DFT results

formula & symmetry & case & functional & remark & isotropic ⁷³Ge hyperfine coupling a [MHz] & axial ⁷³Ge hyperfine coupling b (A∥ = a + 2b) [MHz] \\
\hline
zincblende SiGe & - & Pt at the Si position, an ordered alloy, charge +1, spin 1/2, about C3v symmetry, nucleus: Ge with 3 Si at 2.39 to 2.40 Å and 1 Pt at 2.42 Å, 2.42 Å from the atom with the most spin & PBEsol on HSE06 geometries & sensitive to the k-mesh; the isotropic part lacks core polarization & -23.0 & -8.69 \\
germanium-I & - & pair made of substitutional C and a H interstitial, at the measured lattice, charge 0, spin 1/2, about C3v symmetry, nucleus: Ge with 4 Ge at 2.41 to 2.45 Å, 2.41 Å from the atom with the most spin, mean of 3 alike & PBEsol on HSE06 geometries & the isotropic part lacks core polarization & 1.66 & -0.87 \\
α-quartz germania & P3$_{1}$21 & germanium–oxygen divacancy, charge +1, spin 1/2, about C1 symmetry, nucleus: Ge with 4 O at 1.74 to 1.77 Å, 1.77 Å from the atom with the most spin & DD-PBE0 on HSE06 geometries & the isotropic part lacks core polarization & 27.7 & -0.67 \\